First-principles data

crystal	case	functional	remark	min E_seg vs. substitutional solute in bulk CoSi2 (E_seg < 0: segregation favored) [eV]
C substituting for Si at the Σ11 (113)[1-10] symmetric tilt grain boundary in fluorite CoSi2	one solute atom per 0.94 nm²	GGA-PBEsol	not checked against measurements	-1.26